First-principles data

| Compound | Method | Remark | Smallest bond length between Ta of the adsorbate and N of the surface [Å] | Shortest Ta-Ta bond length at the adsorbate/surface interface [Å] | Smallest bond length between F of the adsorbate and Ta of the surface [Å] | Smallest bond length between N of the adsorbate and Ta of the surface [Å] | Longest intra-adsorbate Ta-F bond length [Å] | r(Ta–N) within the adsorbate [Å] |
|---|---|---|---|---|---|---|---|---|
| adsorbed Ta(NH2)(HF)F4 on ε-TaN(10-11) (N termination) | rev-vdW-DF2 | some starts fell apart, so it may be short-lived | 2.29 | 2.96 | 2.05 | 2.14 | 2.40 | 2.25 |